Crystal & Case & Functional & Remark & Nuclear quadrupole coupling constant C_Q of ¹⁷O [MHz] \\
\hline
amorphous multicomponent oxide with In, Ga and Zn cations in a mole ratio of 3:1:1 & O atom (bonded to 3 In and 1 Ga at 1.90 to 2.24 Å), non-defective cell, melt-quench realization 4 & HSE06 on r2SCAN geometries & such values missed their lab check; a learned potential made the glass & -1.90 \\
amorphous oxide of In and Ga in the atomic ratio 3:1 & O atom (bonded to 2 In and 1 Ga; 2.69 Å from the defect) at an O vacancy holding one H (charge -1; as H on metal; the missing O was bonded to 3 In and 1 Ga; nearest metals Ga at 1.6 Å, In at 2.3 Å, In at 2.6 Å, In at 3.0 Å and In at 3.6 Å) & LAK on r2SCAN geometries & such values missed their lab check; a learned potential made the glass; it may ionize in a larger cell; metals trap two of the electrons, and in HSE06 such forms are almost never as stable as charge +1 & 4.92 \\